{"formula": "diamond-cubic germanium", "sg": "Fd-3m", "case": "defect pair of a gallium substitutional and interstitial fluorine, at the experimental lattice parameters, q = 0, point group C1, nearly Cs", "xc": "PBEsol", "bond length F-Ge (at the defect, 64-site cell, one k-point) [Å]": 1.885}